[r2SCAN+SOC] PdSnIn2 (Cmmm): density of states within about 0.2 eV of the Fermi level = 0.489 states/eV per atom, mean Fermi velocity = 7.800 10⁵ m/s
[vdW-DF3-opt1] La3N2 (#166): density of states within about 0.2 eV of the Fermi level = 0.656 states/eV per atom